Compound	System	Theory	Remark	Result
amorphous SiO2 with 4.1 OH per nm²	band of the O-H stretch of hydrogen-bonded OH bonded to Si (the higher in wavenumber of 2 such; 2 modes per cell) at the reacting site after the step O-SiHCl2* + H2O → O-SiHCl(OH)* + HCl (earlier: SiHCl3 binds at O-H and loses Cl as HCl), 1.5 nm² cell	DFT-PBEsol	not checked against measurements; one small patch, and a learned potential made the glass; the product may have lower forms	surface-normal component of the infrared intensity per cell 190 km/mol
reduced-density amorphous InGaZnO₄ (ρ = 5.53 g cm⁻³)	O atom (bonded to 2 In, 1 Ga and 1 Zn; 3.57 Å from the defect) at an O vacancy (charge 0; the missing O was bonded to 2 In and 2 Ga; nearest metals Ga at 1.7 Å, In at 1.8 Å, In at 2.4 Å, Ga at 2.5 Å and In at 3.3 Å)	DFT (r2SCAN)	not checked against measurements; a learned potential made the glass; with the core hole its sign may differ	O 1s binding energy shift in the initial-state approximation, relative to the O mean in the pristine film 0.02 eV; initial-state contribution to the O 1s binding energy shift, referenced to the same atom with no defect present -0.16 eV
polar orthorhombic (Pca21) HfO₂	(101) film at -2% biaxial strain, single domain, axis 1 the long one and 3 along the polarization as counted from fluorite	r2SCAN+rVV10	not checked against measurements	stiffness matrix element C44 105 GPa; stiffness matrix element C55 109 GPa; stiffness matrix element C66 155 GPa
bare Mo(110)	tricarbonyl(trimethylenemethane)ruthenium adsorbed on a full inhibitor layer of butylphosphonic acid (bound by BuPO3H2 → PC4H10O3* + ½ H2; 5.9 per nm²), less one molecule per cell,, 1.54 nm² cell	rev-vdW-DF2//r2SCAN+rVV10	not checked against measurements; the reference layer relaxed to a lower form	ΔE_ads for the molecularly adsorbed state (negative = stable) -0.34 eV
bare Ru(0001) slab	tricarbonyl(trimethylenemethane)ruthenium adsorbed on a full inhibitor layer of benzenethiol (bound by PhSH → C6H5* + S* + ½ H2; 1.9 per nm²), 1.57 nm² cell, gas at 10 Pa	transition-state theory on optB88-vdW//r2SCAN+rVV10	not checked against measurements; it binds more strongly between the inhibitors; rates may be too high at low temperature; with estimated vibrations	log10 of the equilibrium fractional coverage by the intact molecule at 250 °C, ignoring reactions -7.6
otherwise H-covered Si(110)	reaction CH3* + H* → CH4(g) (recombinative desorption) at two bonded surface atoms (Si-CH3 and Si-H), 1.25 nm² cell	transition-state theory on HSE06-D3(BJ)//r2SCAN+rVV10 with a ωB97M-V cluster correction	r2SCAN+rVV10 missed its lab check on barriers	lg(k/s⁻¹), path start → TS, at 400 °C -10.6; lg(k/s⁻¹), path start → TS, at 600 °C -5.1; lg(k/s⁻¹), path start → TS, at 800 °C -1.6; lg(k/s⁻¹), path start → TS, at 1000 °C 0.8